Calculations on ZnHfO3 (space group R3c, No. 161) with DFT (PBEsol) yield a bulk modulus B of 188 GPa.
Calculations on La3AgN3 (space group P4/mmm) with MACE-MPA-0 (machine-learned potential) yield a bulk modulus B of 95 GPa.
With MACE-MPA-0 (machine-learned potential), we obtain for Co3Zn2 (space group P4/mmm) a bulk modulus B of 150 GPa.
Calculations on LaScH2ClI3 (space group P3m1, No. 156) with MACE-MPA-0+D3(BJ) (machine-learned potential) yield a bulk modulus B of 28 GPa.
Calculations on Ti2Co7 (space group Fmmm) with DFT (PBEsol) yield a bulk modulus B of 212 GPa.
Calculations on BiIn2FeO6 (space group R3) with HSE06 hybrid DFT (remark: not the ground state) yield a bulk modulus B of 169 GPa.
With GFN1-xTB (tight binding), we obtain for Ag4Cl2IBr (space group Aem2, No. 39) a bulk modulus B of 39 GPa.
With r2SCAN meta-GGA, we obtain for wurtzite HgTe (space group P63mc) a bulk modulus B of 40 GPa. Experimentally, HgTe (4-coordinated) has a bulk modulus of 42.3 GPa.
Calculations on MgBi2O6 (space group P-421m) with DFT (PBEsol) yield a bulk modulus B of 123 GPa.
Calculations on Ni5InCu4Bi2 (space group Cm, No. 8) with MACE-MPA-0 (machine-learned potential) yield a bulk modulus B of 110 GPa.
Calculations on YZn4Ga2 (space group Cmmm) (at 5 GPa) with r2SCAN meta-GGA yield a bulk modulus B of 108 GPa.
Calculations on HfWV2C4 (space group C2/m) with r2SCAN meta-GGA yield a bulk modulus B of 295 GPa.
With DFT (PBEsol), we obtain for TiRhPtCu (space group Pmmm) a bulk modulus B of 232 GPa.
Calculations on PdRu8 (space group I4/mmm, No. 139) with GFN1-xTB (tight binding) yield a bulk modulus B of 173 GPa.
With PET-OMat-S (machine-learned potential), we obtain for WCo4Al3 (space group I4/mmm) a bulk modulus B of 183 GPa.
Calculations on In4AlP2Sb3 (space group Imm2) (on the lattice of In4AlAs2Sb3) with PET-MAD-S 1.6 (machine-learned potential) yield a bulk modulus B of 44 GPa.
With SevenNet-l3i5 (machine-learned potential), we obtain for Ca8Li6AlCd (space group Cmmm, No. 65) a bulk modulus B of 21 GPa.
With PET-OMat-S (machine-learned potential), we obtain for KGe6 (space group Cmcm, No. 63) a bulk modulus B of 41 GPa.
With DFT-LDA, we obtain for MnRhNiGa (space group Pmmm) a bulk modulus B of 213 GPa.
With PET-OMat-S (machine-learned potential), we obtain for BeAl2SiN4 (space group I-42m, No. 121) a bulk modulus B of 204 GPa.
With PET-OMat-S (machine-learned potential), we obtain for Cu3AgZn (space group C2/c, No. 15) a bulk modulus B of 118 GPa.
With SevenNet-l3i5 (machine-learned potential), we obtain for Ti6W5Rh (space group Immm) a bulk modulus B of 190 GPa.
With PET-MAD-S 1.6 (machine-learned potential), we obtain for Ti3MoC4 (space group R-3m, No. 166) a bulk modulus B of 251 GPa.
With PET-OMat-S (machine-learned potential), we obtain for BaSrH2Br4 (space group P1, No. 1) (P1 order with 67% unlike pairs) a bulk modulus B of 17 GPa.
With r2SCAN meta-GGA, we obtain for IrPtNi2Al4 (space group R-3m) a bulk modulus B of 198 GPa.
With SevenNet-0+D3(BJ) (machine-learned potential), we obtain for ZnSnN2 (space group P2_1/c, No. 14) a bulk modulus B of 130 GPa.
Calculations on MoNi2Zn (space group P4/mmm, No. 123) with PET-OMat-S (machine-learned potential) yield a bulk modulus B of 186 GPa.
Calculations on Pb2ZnSnTe4 (space group R3m, No. 160) with PET-OMAD-S (machine-learned potential) yield a bulk modulus B of 44 GPa.
With DFT (PBEsol), we obtain for MnCu2 (space group Immm, No. 71) a bulk modulus B of 146 GPa.
With HISS, we obtain for La2Bi2In2O (space group I4/mmm, No. 139) a bulk modulus B of 40 GPa.
With PET-OMat-S (machine-learned potential), we obtain for NbV3Co4Si4 (space group Pm, No. 6) a bulk modulus B of 205 GPa.
With SevenNet-0 (machine-learned potential), we obtain for BaHOI (space group P63mc) a bulk modulus B of 23 GPa.